Simulation summary

Q: What does r2SCAN+rVV10 give for the etch step (*Si)2(*SiF)SiF + MeOH(g) → (*Si)2(*SiF)Si(OCH3) + HF(g) (MeOH replacing F) on Si(100)-(2×1), with one F on each dimer atom (1.18 nm² cell) (remark: this method missed its lab check on barriers)?
A: The activation barrier (from the adsorbed state) is 0.86 eV, the transition-state energy (relative to the separated reactants) is 0.27 eV, the reverse barrier (from the adsorbed products) is 0.73 eV and the overall barrier (largest rise from any state to a later one, desorption included) is 0.86 eV.

Q: What does binary-encounter-Bethe (BEB) theory on Hartree-Fock orbitals with an ωB97M-V threshold give for gaseous ReOF3 (name: trifluorooxorhenium) (remark: not checked against measurements; Hartree-Fock's electronic state may differ from DFT's)?
A: The peak total electron-impact ionization cross section is 7.62 Å² and the electron energy at the peak of the ionization cross section is 116 eV.

Task: estimate the rev-vdW-DF2 result for Si₂H₆(ads) on Rh(111) with an initial acetylacetonate coverage of 1.3 per nm² (1.57 nm² cell, acac: acetylacetonate) (remark: an adsorbed state may be short-lived; only a state on top of the layer, and a chemisorbed one may have been missed; it may split as it lands).
Answer: longest Si-H bond length within the adsorbate 1.50 Å and Si-Si bond length within the adsorbate 2.35 Å

Task: estimate the CCSD(T)//ωB97X-D3(BJ) result for the gas-phase dissociative ionization e⁻ + BMe3(OH2) → BMe3 + H2O⁺ + 2 e⁻ (remark: not checked against measurements).
Answer: thermochemical threshold energy at 0 K 12.60 eV

Task: estimate the r²SCAN result for an In atom (bonded to 5 O; 3.74 Å from the defect) at interstitial H (charge -1; as H on metal; nearest metals Zn at 1.6 Å, Zn at 1.7 Å, In at 2.6 Å, In at 2.7 Å and In at 3.5 Å) in amorphous 3:1:1 indium-gallium-zinc oxide (remark: such values missed their lab check, which had only other elements; a learned potential made the glass; usually not the lowest form at this charge; includes a lasting rearrangement of the glass).
Answer: quadrupole coupling C_Q of ¹¹⁵In -272 MHz and field-gradient asymmetry η 0.64

Q: What does BEEF-vdW on rev-vdW-DF2 geometries give for an ordered monolayer of the carboxylic acid C13H23F3O2 (R-COOH → RCOO* + ½ H2, R = 12,12,12-trifluorododecyl) on adsorbate-free Mo(110) surface (4.09 molecules/nm², 2 per cell) (remark: not checked against measurements)?
A: The work function of the uncoated surface is 4.80 eV.

Task: estimate the DD-PBE0 result for interstitial H in loosely packed, low-density amorphous InGaZnO₄ (5.24 g/cm³) (remark: a learned potential made the glass; not checked against measurements; leaves out levels buried in the valence band; some of its traps are shallow in r2SCAN, and may ionise in a larger cell).
Answer: standard deviation over sites of the filled Kohn-Sham defect level (charge -1, as a hydroxyl beside two trapped electrons) 0.50 eV

Q: What does rev-vdW-DF2 give for the reaction CHNH2* → CHNH* + H* on Al-terminated RuAl(100) (remark: not checked against measurements)?
A: The reaction energy (each species adsorbed separately) is -0.53 eV.

Q: What does r²SCAN give for an H atom (neighbours In at 1.85 Å (which has 4 O), In at 1.88 Å (4 O); nearest O at 2.57 and 2.59 Å) at an O vacancy holding two H (charge +1; as two H on metals; the missing O was bonded to 3 In and 1 Zn; nearest metals In at 2.2 Å, In at 2.2 Å, In at 2.5 Å, Zn at 2.6 Å and In at 3.3 Å) in a-In-Zn-O (cation ratio In:Zn = 2:1) (remark: a learned potential made the glass; the structure isn't a minimum in HSE06; this form is never the stable one in HSE06)?
A: The net s spin on the atom (in its PAW sphere) is 0.014 electrons.

Q: What does optB86b-vdW on r2SCAN geometries give for ruthenium diffusing by the vacancy mechanism in Hf in P6₃/mmc (Hf-site substitutional–vacancy pair, vacancy also on the Hf site) (remark: not checked against measurements)?
A: The migration barrier (within the (001) plane) is 0.81 eV, the upper bound on the migration barrier (in all three dimensions) is 0.81 eV, the top of the highest hop in which the guest moves (above the lowest guest-vacancy pair) is 0.81 eV and the solute-vacancy binding energy (positive if they attract) is 0.14 eV.

Q: What does PBE0-D3(BJ) give for the gas-phase reaction Al(NH2)2(NMe2) → Al(NH2)2 + NMe2 (remark: not checked against measurements)?
A: The bond dissociation enthalpy at 298 K is 363.9 kJ/mol and the reaction entropy at 298 K and 1 bar is 180 J/(mol K).

Q: What does ωB97M-V/C-PCM//B3LYP-D4 give for the aqueous cleavage of the Ge-Ge bond of Ge(GeH3)(OH)2-GeH3 (a cluster model of germanium) by HF with H3O⁺ (associative reaction path, 1 M etchant as a preformed complex, 3 added explicit waters) (remark: this method missed its lab check; ωB97M-V's barriers for Ge and SiGe are far above those from measured etch rates)?
A: The Gibbs energy barrier at 25 °C (largest rise from the reactants or any minimum reached first, even off the path) is 167.2 kJ/mol and the log10 of the Eyring rate per bond in s⁻¹ (25 °C, 1 mol/L of preassociated etchant) is -16.5.

Q: What does B2GP-PLYP-D3(BJ)//ωB97X-D3(BJ) give for the SnI + F⁺ + 2e⁻ channel in the electron ionization of gas-phase SnFI (remark: not checked against measurements)?
A: The thermochemical threshold energy at 0 K is 22.30 eV.

Task: estimate the ωB97M(2) with measured sublimation enthalpies and rev-vdW-DF2's formation energy of the solid result for the reaction Co(acac)2(g) + 2 SiH3CH3(g) → CoSi2(s) + 2 C2H4(g) + 2 C2H2(g) + 4 CO(g) + 7 H2(g) (acac: acetylacetonate) (remark: the same calculation in ωB97M-V missed its lab check).
Answer: reaction enthalpy at 298 K 8.90 eV

Q: What does HSE06 on r2SCAN geometries give for an O atom (bonded to 2 In and 2 Ga; 2.69 Å from the defect) at an O vacancy holding two H (charge 0; as two H on metals; the missing O was bonded to 2 Ga and 1 Zn; nearest metals Ga at 1.9 Å, Zn at 1.9 Å, Ga at 2.2 Å, Ga at 2.8 Å and In at 3.6 Å) in amorphous 2:1:1 indium-gallium-zinc oxide (remark: such values missed their lab check; a learned potential made the glass; includes a lasting rearrangement of the glass; the sign means little, as η is near 1)?
A: The quadrupole coupling C_Q of ¹⁷O is -1.47 MHz.

Task: estimate the GGA-PBEsol result for Gd-substituted wurtzite GaN (16.7% cation-site substitution) ((0001) film, in-plane biaxial strain +1%, a single quasi-random Ga₄₀Gd₈N₄₈ configuration) (remark: the same calculation in r2SCAN+rVV10 missed its lab check).
Answer: optical permittivity perpendicular to c 6.48 and optical permittivity along c 6.56

Task: estimate the PBE0-D3(BJ) result for the gas-phase reaction GaH2(iBu) → GaH2 + iBu.
Answer: Ga-C distance to the leaving ligand in the reactant 1.965 Å, total Wiberg-Mayer bond order to the leaving ligand 0.91, relaxed force constant of the bond that breaks 223 N/m, Bader charge on the leaving ligand in the reactant -0.39 e and electronic dissociation energy to unrelaxed fragments 342 kJ/mol

Task: estimate the GGA-PBEsol result for the exchange of a host Pd atom with a neighboring Pd vacancy in palladium silicide Pd₂Si in P6̄2m (Pd(3f) → Pd(3g), d = 2.85 Å, Δr = (0.26, 0.39, 0.5) in fractional coordinates) (remark: not checked against measurements; the crystal distorts easily, so it may depend on the cell; may depend on the cell's size; another atom leaves its site on the way).
Answer: energy barrier 1.34 eV and energy barrier of the reverse jump 1.35 eV

Task: estimate the PBE0-D3(BJ)//ωB97X-D3(BJ) result for dissociative electron capture by gaseous SiO(OH)₂ to form the SiO(OH)⁻ anion and neutral OH (remark: not checked against measurements).
Answer: thermochemical threshold energy at 0 K 2.78 eV

Task: estimate the RPBE at r2SCAN's lattice result for the Hᵢ–V(O) complex in rutile O₂Sn (charge +1, C2v symmetry, local vibrational mode: the 3rd highest of 3) (remark: the H fills the vacancy; may lie within the host's longitudinal optical band).
Answer: harmonic wavenumber 763 cm-1

Q: What does TASK on r2SCAN+rVV10 geometries give for a shorted capacitor of tetragonal (P4mm) BaTiO3 (001) between Pt(001) electrodes (21 cation planes thick, ending in TiO2, fcc Pt strained to fit the film, abrupt single-domain model) (remark: not checked against measurements; carriers spilled into the film in r2SCAN+rVV10, so barriers and fields reflect a pinned band edge, not the interface)?
A: The out-of-plane electric field in the film (negative if it opposes the polarization) is -1.9 MV/cm.

Task: estimate the harmonic transition-state theory on optB88-vdW//rev-vdW-DF2 result for the reaction Ti(NH2)CpCl* → Ti(NH2)(Cp)* + Cl* on N/Ti-terminated TiN(100) (remark: the same calculation in rev-vdW-DF2 missed its lab check on barriers).
Answer: log10 of the forward rate constant in s⁻¹ (200 °C) 4.7, log10 of the forward rate constant in s⁻¹ (300 °C) 6.1, log10 of the forward rate constant in s⁻¹ (400 °C) 7.2 and log10 of the backward rate constant in s⁻¹ (300 °C, per site at unit coverages) 11.5

Q: What does one-shot HSE06 on r2SCAN+rVV10 orbitals and geometries give for a slab model of the monoclinic ZrO₂ (110) surface (P21/c, free-standing, 3 cation layers) (no adsorbates) (remark: not checked against measurements; the k-mesh can miss a band edge)?
A: The electron affinity (from the bulk band edge, face with the higher vacuum level) is 1.48 eV and the electron affinity (from the bulk band edge, face with the lower vacuum level) is 1.38 eV.

Task: estimate the r2SCAN+rVV10 result for antipolar orthorhombic Pbca Hf₀.₇₅Zr₀.₂₅O₂ with 1.56% uncompensated O vacancies on the O sites (zero pressure, one Hf₂₄Zr₈O₆₃ SQS) (remark: not checked against measurements).
Answer: computed band gap (counting any defect levels) 1.86 eV